According to HSE06 hybrid DFT, a pair made of a F interstitial defect and a Mg atom occupying a Hf lattice site (Fᵢ–Mg(Hf)) in monoclinic HfO₂ in P2₁/c (remark: Mg_Hf–F_i(-1) can rearrange into a lower defect; Mg_Hf–F_i can rearrange into a lower defect; the host may rearrange around Mg_Hf(+2); F_i(+1) can rearrange into a lower defect; F_i can rearrange into a lower defect) has a pair binding energy for Fermi level at the host's own trapped hole's level (> 0 is attractive) of -0.51 eV.